DFT results

Crystal, System, Functional, Result
"third TS of the aqueous Si(OH)3-Ge(SiH3)3 + HF reaction (Si-Ge bond-breaking pathway, cluster model of SiGe)", "3 further explicit waters, etchant at 1 mol/L, associative path; at this point: H transfer", ωB97M-V/SMD//B3LYP-D4, IAO partial charge of the central Si 2.00 e; IAO charge q(Ge) of the leaving atom -0.47 e
the second intermediate in the aqueous cleavage of the Si-Ge bond of Si(OH)3-GeH3 (a cluster model of SiGe) by NH2O⁻, "3 further explicit waters, etchant at 1 mol/L, associative path; at this point: with the bond broken and a new group on the center", ωB97M-V/SMD//B3LYP-D4, IAO partial charge of the central Si 1.93 e; IAO charge q(Ge) of the leaving atom -0.38 e
fourth intermediate in the aqueous cleavage of the Si-Si bond of SiF3-Si(SiH3)(GeH3)2 (a cluster model of SiGe) by HF2⁻, "3 further explicit waters, etchant at 1 mol/L, associative path; at this point: with the bond broken and a new group on the center", ωB97M-V/SMD//B3LYP-D4, "IAO partial charge of the central Si 2.01 e; IAO charge q(Si) of the leaving atom -0.42 e; WBI(Si–O, new bond) 0.40"